When the B interstitial (B_i) in cubic Y2O3 is calculated with r2SCAN (remark: this charge state isn't settled), the minimum B–O interatomic distance in charge state -2 is 1.43 Å and the minimum B–O interatomic distance in charge state -3 is 1.49 Å.